Simulation summary

Crystal & Space group & System & Functional & Energy of filled surface states above the top of the valence band [eV] & Mean in-plane tensile surface stress [N/m] \\
\hline
Sr5Cu2O8 & I4/mmm & (101) surface, ending in half a plane of O over 2 Sr & r2SCAN & 0.33 & 1.2 \\
MgSrBaAsP & Cmc2$_1$ & (100) facet, top layer MgSrBaAsP, then MgSrBaAsP & r2SCAN+rVV10 & 0.21 & -0.1 \\
Al4CON2 & I-42m & (102) surface, ending in Al4CON2 over Al4CON2 & r2SCAN & 1.19 & -0.6 \\
GeS$_2$O$_6$ & P2$_1$/c & (10$\bar{1}$) facet, top layer O, then O & r2SCAN & 0.74 & 0.4 \\